DFT results

α-LiFeO2-type LiInO2 was studied in DFT-r2SCAN, where its modulus of rigidity equals 61 GPa and its modulus of elasticity equals 155 GPa. Ti6Ga2N (P4/mmm, No. 123) was studied in DFT-r2SCAN, where its modulus of rigidity equals 52 GPa and its modulus of elasticity equals 140 GPa. AuBr2 (P-1) was studied in r2SCAN+rVV10, where its modulus of rigidity equals 5 GPa and its modulus of elasticity equals 15 GPa. Within DFT-r2SCAN, Li2SnS3 (C2/c, No. 15) is found to have a modulus of rigidity of 33 GPa and a modulus of elasticity of 80 GPa. TaCoB2 (Pnma, No. 62) was studied in DFT-r2SCAN, where its modulus of rigidity equals 194 GPa and its modulus of elasticity equals 483 GPa. Within DFT-r2SCAN, Sc2S (P-3m1) is found to have a modulus of rigidity of 48 GPa and a modulus of elasticity of 119 GPa. Ir2HfSi (Cmcm, No. 63) was studied in DFT-r2SCAN, where its modulus of rigidity equals 100 GPa and its modulus of elasticity equals 265 GPa. Zn5Se4S (Imm2) was studied in r2SCAN+rVV10, where its modulus of rigidity equals 31 GPa and its modulus of elasticity equals 81 GPa. Within DFT-r2SCAN, TiPtZn2 (F-43m) is found to have a modulus of rigidity of 33 GPa and a modulus of elasticity of 93 GPa. Within r2SCAN+U, Mg2FeNb2O8 (C2/c, No. 15) is found to have a modulus of rigidity of 62 GPa and a modulus of elasticity of 163 GPa. Sc3Si2 (P4/mbm, No. 127) was studied in DFT-r2SCAN, where its modulus of rigidity equals 68 GPa and its modulus of elasticity equals 165 GPa. AgAlTe2 (I-42d, No. 122) was studied in DFT-r2SCAN, where its modulus of rigidity equals 17 GPa and its modulus of elasticity equals 47 GPa. Mn2BeB2 (Cmmm, No. 65) was studied in DFT-r2SCAN, where its modulus of rigidity equals 165 GPa and its modulus of elasticity equals 366 GPa. Y3RhO6 (R-3) was studied in DFT-r2SCAN, where its modulus of rigidity equals 53 GPa and its modulus of elasticity equals 141 GPa. Fe6Ga2Al (C2/m, No. 12) was studied in DFT-r2SCAN, where its modulus of rigidity equals 65 GPa and its modulus of elasticity equals 170 GPa. Within DFT-r2SCAN, FeIr4Al5 (P4/mmm, No. 123) is found to have a modulus of rigidity of 147 GPa and a modulus of elasticity of 367 GPa. Within r2SCAN+rVV10, CuSn2Sb3 (R3m) is found to have a modulus of rigidity of 15 GPa and a modulus of elasticity of 43 GPa. Ca3CdO4 (Pm-3m) was studied in DFT-r2SCAN, where its modulus of rigidity equals 76 GPa and its modulus of elasticity equals 189 GPa. Y2Ti2O5S2 (I4/mmm, No. 139) was studied in DFT-r2SCAN, where its modulus of rigidity equals 67 GPa and its modulus of elasticity equals 175 GPa. TiAuGa2 (P4/mmm) was studied in DFT-r2SCAN, where its modulus of rigidity equals 50 GPa and its modulus of elasticity equals 133 GPa. Nb4CoSi (P4/mcc, No. 124) was studied in DFT-r2SCAN, where its modulus of rigidity equals 109 GPa and its modulus of elasticity equals 276 GPa. Within DFT-r2SCAN, SmV2O6(IO3) (Pbcm, No. 57) is found to have a modulus of rigidity of 38 GPa and a modulus of elasticity of 101 GPa. MnCo8 (I4/mmm) was studied in DFT-r2SCAN, where its modulus of rigidity equals 81 GPa and its modulus of elasticity equals 214 GPa. Within DFT-r2SCAN, Sr2Cu6P5 (I4/mmm) is found to have a modulus of rigidity of 57 GPa and a modulus of elasticity of 143 GPa. ZrMoN2 (P63/mmc, No. 194) was studied in r2SCAN+rVV10, where its modulus of rigidity equals 129 GPa and its modulus of elasticity equals 337 GPa. Within DFT-r2SCAN, ZrVP (Pnma, No. 62) is found to have a modulus of rigidity of 115 GPa and a modulus of elasticity of 286 GPa. ScAlSi (P-62m) was studied in DFT-r2SCAN, where its modulus of rigidity equals 65 GPa and its modulus of elasticity equals 161 GPa. Within DFT-r2SCAN, Ba3Ge6O9N4 (P3) is found to have a modulus of rigidity of 41 GPa and a modulus of elasticity of 104 GPa. Sr2Mn(CO3)F5 (P21/c, No. 14) was studied in r2SCAN+U, where its modulus of rigidity equals 24 GPa and its modulus of elasticity equals 63 GPa. Within DFT-r2SCAN, Ce3Ga (Pm-3m, No. 221) is found to have a modulus of rigidity of 32 GPa and a modulus of elasticity of 76 GPa. In2Te (P-3m1, No. 164) was studied in DFT-r2SCAN, where its modulus of rigidity equals 16 GPa and its modulus of elasticity equals 41 GPa. Within r2SCAN+rVV10, rock-salt BaTe (Fm-3m, No. 225) is found to have a modulus of rigidity of 19 GPa and a modulus of elasticity of 47 GPa.